First-principles data

Compound	Case	Theory	Remark	Shortest bond length Ti-I [Å]	Longest bond length Ti-I [Å]	Bond length Ti-Si (to the surface) [Å]	Height above the adsorbate-free surface's top heavy atom [Å]
pristine p(2×2)-reconstructed Si(100) with buckled dimers	Ti atom (bonded to 4 I, and to Si of the surface) of intact adsorbed TiI4, surface coverage 0.85 nm⁻²	r2SCAN+rVV10	at best metastable, as a reacted form is lower	2.63	2.95	2.54	2.2